DFT results

When Sb substituting for Zr in ZrTiS3Se (P3m1) (1 in 4) is calculated with r2SCAN+rVV10 (remark: doubtful), the net spin moment of the cell is 0.124 μB and the largest spin moment on one atom is 0.020 μB.

When C substituting for N (next to 3 Cr and 3 W) in W2MoCrN4 (Cm) (1 in 12) is calculated with PBE+rVV10L (remark: doubtful), the net spin moment of the cell is 2.799 μB.

When As substituting for Ge (next to 1 Ge and 3 Si) in Ge3Si (P63mc) (under -1.6% of biaxial strain in the (0001) plane, 1 in 24) is calculated with DFT-PBE (remark: doubtful), the net spin moment of the cell is 0.001 μB and the largest spin moment on one atom is 0.000 μB.

We ran DFT-PBEsol on nitrogen substituting for oxygen (next to 2 Si and 1 Ti) in TiSiO₄ (P2/c, #13) (12.5% N substitution) and found that its net spin moment of the cell is 1 μB and its largest spin moment on one atom is 0.537 μB.

We ran r2SCAN+D3(BJ) on vanadium substituting for molybdenum (site 2 of 2) in Mo₂W₂SSe₇ (Cm, #8) (25% V substitution) (remark: doubtful: the moment doesn't fit the electron count, so bands are partly filled on this k-mesh) and found that its net spin moment of the cell is 0.691 μB and its largest spin moment on one atom is 0.409 μB.

When boron substituting for silicon in HfMgSi₂O₇ (C2, #5) (site fraction 1/6) is calculated with DFT-r2SCAN, the net spin moment of the cell is 1 μB and the largest spin moment on one atom is 0.444 μB.

When copper substituting for magnesium in cubic perovskite MgKF₃ (12.5% Cu substitution) is calculated with LDA+U, the net spin moment of the cell is 1 μB and the largest spin moment on one atom is 0.733 μB.

We ran DFT-PBEsol on a neutral nitrogen interstitial in spinel Co₃O₄ (supercell of 28 atoms) (remark: doubtful: the moment doesn't fit the electron count, so bands are partly filled on this k-mesh) and found that its net spin moment of the cell is 0.785 μB and its largest spin moment on one atom is 2.169 μB.

When a neutral gallium-on-phosphorus antisite (next to 2 Al, 1 Ga and 1 In) in AlGa₂In₂P₅ (Cm, #8) (supercell of 30 atoms) is calculated with DFT (LDA) (remark: doubtful), the net spin moment of the cell is 0.000 μB.

When a neutral Cr vacancy in CrFeO3 (R-3) (40-atom cell) is calculated with r2SCAN+rVV10, the net spin moment of the cell is 22 μB and the largest spin moment on one atom is 3.812 μB.

When a neutral indium monovacancy (next to 3 As and 1 P) in Ga₂In₃PAs₄ (Cm, #8) (supercell of 30 atoms) is calculated with DFT-PBE (remark: doubtful), the net spin moment of the cell is 0.911 μB.

When gallium substituting for zinc in ZnN₂O₆ (Pa3̄, #205) (site fraction 1/4) is calculated with DFT-PBEsol, the net spin moment of the cell is 0.998 μB and the largest spin moment on one atom is 0.069 μB.

When silver substituting for zinc (site 3 of 4) in Zn₇MgO₈ (Amm2, #38) (site fraction 1/14) is calculated with r2SCAN+D3(BJ)-ATM, the net spin moment of the cell is 1 μB and the largest spin moment on one atom is 0.276 μB.

When P substituting for S (next to 3 Cd and 1 Mg) in MgCdS2 (P3m1) (1 in 18) is calculated with DFT-PBE, the net spin moment of the cell is 1 μB and the largest spin moment on one atom is 0.272 μB.

When a neutral scandium monovacancy in Sc₂Te₃ (R3̄m, #166) (supercell of 35 atoms) is calculated with DFT (LDA) (remark: doubtful: the moment doesn't fit the electron count, so bands are partly filled on this k-mesh), the net spin moment of the cell is 0.653 μB and the largest spin moment on one atom is 0.156 μB.

We ran revTPSS on a neutral silicon-on-osmium antisite (13-fold site) in OsSi (R3, #146) (32-atom simulation cell, +1% equibiaxial strain parallel to (111)) (remark: doubtful: the moment doesn't fit the electron count, so bands are partly filled on this k-mesh) and found that its net spin moment of the cell is 0.941 μB and its largest spin moment on one atom is 0.081 μB.

When a neutral selenium-on-tungsten antisite (site 1 of 4) in W₄SSe₇ (P3m1, #156) (supercell of 36 atoms) is calculated with DFT (LDA), the net spin moment of the cell is 0.001 μB and the largest spin moment on one atom is 0.000 μB.

We ran DFT (LDA) on a neutral Zr vacancy in Ba2ZrTiO6 (Fm-3m) (40-atom cell) (remark: doubtful: the moment doesn't fit the electron count, so bands are partly filled on this k-mesh) and found that its net spin moment of the cell is 3.333 μB and its largest spin moment on one atom is 0.325 μB.

When nitrogen substituting for oxygen (4-fold site) in fergusonite NbYO₄ (C2/c, #15) (12.5% N substitution) is calculated with DFT-r2SCAN, the net spin moment of the cell is 1 μB and the largest spin moment on one atom is 0.596 μB.

When a neutral tungsten monovacancy (6-fold site) in W₂ZnCdO₈ (P2, #3) (supercell of 24 atoms) is calculated with LAK, the net spin moment of the cell is 6 μB and the largest spin moment on one atom is 1.076 μB.

When copper substituting for zinc (site 1 of 2) in ZnCdMgO₃ (P3m1, #156) (25% Cu substitution) is calculated with DFT-PBEsol (remark: doubtful), the net spin moment of the cell is 0.218 μB and the largest spin moment on one atom is 0.116 μB.

When fluorine substituting for oxygen (4-fold site) in Sc₃PO₇ (R3m, #160) (7.14% F substitution) is calculated with DFT-PBE, the net spin moment of the cell is 0.999 μB and the largest spin moment on one atom is 0.277 μB.

We ran PBEsol0 on a neutral Si vacancy (site 5 of 10) in SnGeSi14 (Cm) (32-atom cell) and found that its net spin moment of the cell is 0.000 μB and its largest spin moment on one atom is 0.000 μB.

We ran DFT-PBE on a neutral hydrogen interstitial in Mg₂PbS₃O₁₂ (P6₃/m, #176) (supercell of 36 atoms) and found that its net spin moment of the cell is 1 μB and its largest spin moment on one atom is 0.376 μB.

We ran DFT-r2SCAN on a neutral chlorine monovacancy in PdK₂Cl₄ (P4/mmm, #123) (supercell of 28 atoms) and found that its net spin moment of the cell is 0.999 μB and its largest spin moment on one atom is 0.677 μB.

We ran PBE+D3 on a neutral silicon monovacancy (site 1 of 4) in Si₆C₅Ge (R3, #146) (supercell of 24 atoms) (remark: doubtful: the moment doesn't fit the electron count, so bands are partly filled on this k-mesh) and found that its net spin moment of the cell is 1.509 μB and its largest spin moment on one atom is 0.366 μB.

When nitrogen substituting for oxygen (site 3 of 3) in ZrPb₂GeO₆ (I4mm, #107) (8.33% N substitution) is calculated with DFT (LDA), the net spin moment of the cell is 0.905 μB and the largest spin moment on one atom is 0.465 μB.

When vanadium substituting for silicon (site 2 of 2) in ZrHfSi₂O₈ (Cm, #8) (25% V substitution) is calculated with r2SCAN+D3(BJ), the net spin moment of the cell is 1 μB and the largest spin moment on one atom is 0.707 μB.

When a neutral germanium monovacancy in Ge₃Si₃N₈ (R3, #146) (supercell of 28 atoms) is calculated with DFT-PBE, the net spin moment of the cell is 4 μB.

When rhenium substituting for chromium in Cr₂Rb₃Cl₉ (P6₃/mmc, #194) (site fraction 1/4) is calculated with r2SCAN+rVV10, the net spin moment of the cell is 11 μB and the largest spin moment on one atom is 2.638 μB.

We ran DFT-PBEsol on nitrogen substituting for carbon in zinc-blende SnC (F4̄3m, #216) (site fraction 1/16) (remark: doubtful) and found that its net spin moment of the cell is 0.128 μB and its largest spin moment on one atom is 0.010 μB.

We ran LAK on a neutral aluminum monovacancy in AlLaO₃ (I4/mcm, #140) (supercell of 40 atoms) and found that its net spin moment of the cell is 3 μB and its largest spin moment on one atom is 0.231 μB.